Computed values

[rev-vdW-DF2] reaction HCOOH* → HCO* + OH* on Ru(10-15) precovered with 0.6 cymene per nm², 1.69 nm² cell, cymene: p-cymene (remark: this method missed its lab check on clean surfaces' barriers; the search may have missed a lower arrangement of the layer; the clean surface's value is doubtful; the clean surface's cell may differ in width): transition-state destabilisation relative to the clean surface, both energies referenced to the gas (positive = less stable) = 0.03 eV
[r²SCAN+rVV10] hydrogenated amorphous silicon nitride (SiN:H) with 20% H (modelled as Si44N62H26), one H2 molecule, at one cell's lowest site, centred 2.37 Å from the nearest atom of the undisturbed glass, closest contact H to H 2.38 Å, at rest (remark: the glass is a bond-switching model): highest harmonic frequency of the guest (host atoms fixed) = 4300 cm^-1, 2nd highest harmonic normal-mode frequency of the gas species with the glass network fixed = 380 cm^-1, 3rd highest harmonic frequency of the guest (host atoms fixed) = 260 cm^-1, 4th highest harmonic normal-mode frequency of the gas species with the glass network fixed = 170 cm^-1
[detailed balance with unit sticking on optB88-vdW//rev-vdW-DF2] NO adsorbed on Mo/N-terminated β-Mo2N(001) (remark: the same calculation in rev-vdW-DF2 missed its lab check on binding energies): log₁₀ of the desorption rate coefficient in s⁻¹ at 200 °C = -22.1, log₁₀ of the desorption rate coefficient in s⁻¹ at 300 °C = -15.2, log₁₀ of the desorption rate coefficient in s⁻¹ at 400 °C = -10.4
[HSE] baddeleyite (zirconium(IV) oxide), Na diffusing interstitially, path: the lowest for long-range travel within one plane, charge +1 (remark: a rival form or path lies close; not checked against measurements): lowest eigenvalue of the saddle-point elastic dipole tensor relative to the orientation-averaged ground state (positive for lattice expansion) = -1.6 eV, middle principal value of the elastic dipole difference between the transition state and the orientational average of the ground state, positive for expansion = 12.7 eV, highest principal value of the activation elastic dipole tensor (saddle point minus orientation-averaged ground state, positive for expansion) = 18.2 eV